Calculated properties

According to DFT-PBEsol, the Zr$_\text{Mn}^{0}$ defect in MnZrO$_3$ in R3c, rhombohedral (calculated in a cell of 40 atoms) has a net spin moment of the cell of 3 μB and a largest spin moment on one atom of 4.262 μB.

According to r²SCAN+D3(BJ)-ATM, the V$_\text{Br}^{0}$ defect (site 1 of 2) in Cs$_2$NbSBr$_5$ in I4mm, tetragonal (calculated in a cell of 36 atoms) has a net spin moment of the cell of 1 μB and a largest spin moment on one atom of 0.466 μB.

According to SOGGA, the Ge$_\text{Al}$ defect (next to 3 P and 1 Sb) in Ga$_2$Al$_2$P$_3$Sb in P3m1, trigonal (12.5% Ge-doped) (remark: doubtful) has a net spin moment of the cell of 0.206 μB and a largest spin moment on one atom of 0.029 μB.

At the DFT (r2SCAN) level, a neutral Cu interstitial in Fr2AgF6 in Fm-3m (36-atom cell) (remark: doubtful: the cells may be in different spin or electronic states, so their differences needn't come from the stated change) shows a net spin moment of the cell of 3 μB.